Calculations on SrMgAu (P-62m) with r2SCAN yield a C11 of 56.7 GPa, a C12 of 32.7 GPa, a C13 of 38.3 GPa, a C33 of 65.4 GPa and a C44 of 22.4 GPa.

Calculations on Ag4Rb2S3 (C2/m) with r2SCAN yield a C46 of -1.4 GPa.

With r2SCAN, we obtain for DyTl3 (Pm-3m) a C11 of 73.7 GPa, a C12 of 46.8 GPa and a C44 of 21.9 GPa.

With r2SCAN, we obtain for La2Rh3IrP4 (P-4m2) a C11 of 253 GPa, a C12 of 108 GPa, a C13 of 130 GPa, a C33 of 258 GPa, a C44 of 93.8 GPa and a C66 of 72.2 GPa.

Calculations on GaPd3Si4Y2 (P-4m2) with r2SCAN yield a C11 of 183 GPa, a C12 of 74.5 GPa, a C13 of 128 GPa, a C33 of 162 GPa, a C44 of 48.8 GPa and a C66 of 51.5 GPa.

Calculations on CdNaO4V (Cmcm) with r2SCAN yield a C11 of 87.8 GPa, a C12 of 18.2 GPa, a C13 of 38.1 GPa, a C22 of 108 GPa, a C23 of 68.2 GPa and a C33 of 200 GPa.

Calculations on N2SnTi4Zn (P-6m2) with r2SCAN yield a C11 of 278 GPa, a C12 of 84.4 GPa, a C13 of 97.1 GPa, a C33 of 263 GPa and a C44 of 99.6 GPa.

With r2SCAN, we obtain for O6Os2Rb β-pyrochlore a C11 of 234 GPa, a C12 of 87.8 GPa and a C44 of 94.0 GPa.

Calculations on Ba2S5Sn (P21/c) with r2SCAN+rVV10 yield a C44 of 22.9 GPa, a C55 of 22.4 GPa, a C66 of 26.5 GPa, a C15 of 0.7 GPa, a C25 of -3.8 GPa and a C35 of -1.5 GPa.

With r2SCAN, we obtain for Al11FeSr (C2/m) a C46 of -5.2 GPa.

With r2SCAN, we obtain for Ca3Ir2La2 (C2/m) a C44 of 21.6 GPa, a C55 of 16.9 GPa, a C66 of 20.8 GPa, a C15 of -2.1 GPa, a C25 of -3.9 GPa and a C35 of -0.9 GPa.

With r2SCAN, we obtain for CoGaLa (P21/c) a C46 of -6.4 GPa.

With r2SCAN+U, we obtain for MnSO4 (Pnma) a C44 of 34.4 GPa, a C55 of 36.5 GPa and a C66 of 42.2 GPa.

With r2SCAN, we obtain for Ca2Mg5Ag5 (Pmmm) a C11 of 93.9 GPa, a C12 of 37.3 GPa, a C13 of 43.7 GPa, a C22 of 69.6 GPa, a C23 of 29.1 GPa and a C33 of 76.9 GPa.

With r2SCAN, we obtain for NbRh (Pmma) a C11 of 368 GPa, a C12 of 168 GPa, a C13 of 173 GPa, a C22 of 375 GPa, a C23 of 153 GPa and a C33 of 383 GPa.

With r2SCAN+rVV10, we obtain for Ba2InPSb (P21/m) a C46 of 4.1 GPa.

With r2SCAN, we obtain for Ba3O9Sc2W (P-3m1) a C11 of 265 GPa, a C12 of 83.9 GPa, a C13 of 80.2 GPa, a C33 of 269 GPa, a C44 of 87.3 GPa and a C14 of 3.6 GPa.

Calculations on Ba2F7Mn2O3P (P21/c) with r2SCAN+U yield a C46 of 1.5 GPa.

Calculations on Bi3InSe6 (P21/m) with r2SCAN+rVV10 yield a C44 of 25.6 GPa, a C55 of 15.7 GPa, a C66 of 19.2 GPa, a C15 of -1.6 GPa, a C25 of -1.4 GPa and a C35 of -0.1 GPa.

Calculations on TlI-type thallous bromide with r2SCAN+rVV10 yield a C44 of 8.1 GPa, a C55 of 22.1 GPa and a C66 of 3.8 GPa.

With r2SCAN+U, we obtain for Sr7Mn4O13 (P21/c) a C11 of 194 GPa, a C12 of 63.6 GPa, a C13 of 62.2 GPa, a C22 of 161 GPa, a C23 of 41.9 GPa and a C33 of 149 GPa.

Calculations on C4IrSc3 (C2/m) with r2SCAN yield a C46 of -9.7 GPa.

Calculations on Ba5STe4 (Immm) with r2SCAN+rVV10 yield a C11 of 60.0 GPa, a C12 of 9.9 GPa, a C13 of 33.6 GPa, a C22 of 81.2 GPa, a C23 of 9.7 GPa and a C33 of 60.3 GPa.

With r2SCAN+rVV10, we obtain for C4H16In2N2S7Sb2 (C2/c) a C46 of -1.9 GPa.

With r2SCAN, we obtain for Co3Ga2Tb (P6/mmm) a C11 of 213 GPa, a C12 of 104 GPa, a C13 of 84.0 GPa, a C33 of 222 GPa and a C44 of 57.1 GPa.

With r2SCAN, we obtain for Ba2RuOF6 (Cc) a C46 of 0.5 GPa.

Calculations on AlCuGaSr (R3m) with r2SCAN yield a C11 of 131 GPa, a C12 of 42.5 GPa, a C13 of 25.2 GPa, a C33 of 80.1 GPa, a C44 of 26.6 GPa and a C14 of 3.8 GPa.

Calculations on CrMn2O24P6V3 (P1) with r2SCAN+U yield a C11 of 214 GPa, a C12 of 106 GPa, a C13 of 102 GPa, a C22 of 225 GPa, a C23 of 108 GPa and a C33 of 232 GPa.

Calculations on Mn3VZr2 (P63/mmc) with r2SCAN yield a C11 of 198 GPa, a C12 of 35.1 GPa, a C13 of 25.0 GPa, a C33 of 143 GPa and a C44 of 45.5 GPa.

Calculations on LaSr3Te4 (Cmmm) with r2SCAN+rVV10 yield a C11 of 72.7 GPa, a C12 of 10.4 GPa, a C13 of 43.1 GPa, a C22 of 105 GPa, a C23 of 10.4 GPa and a C33 of 73.3 GPa.

Calculations on Ga3La2Rh4Y (P-4m2) with r2SCAN (remark: elastically unstable) yield a C11 of 146 GPa, a C12 of 90.6 GPa, a C13 of 85.9 GPa, a C33 of 153 GPa, a C44 of -3.5 GPa and a C66 of 49.8 GPa.

Calculations on Fe2O18Se6Zn3 (P21/c) with r2SCAN+U yield a C46 of -2.3 GPa.